DFT results

At the rSCAN level, perovskite KZnF<sub>3</sub> shows a calculated energy gap of 4.83 eV.